Task: estimate the evGW0@r2SCAN result for Br_{F} in monoclinic Ag₂H₂OFI [P2₁] (on 1 of 4 sublattice sites).
Answer: calculated max. energy gap near E_F 3.137 eV and calculated occupied-unoccupied gap 3.137 eV

Task: estimate the HSEsol+SOC result for a 2D form of monoclinic TiGeTe₆ [C2/m] (2 monolayers).
Answer: E_vac − E_CBM 4.36 eV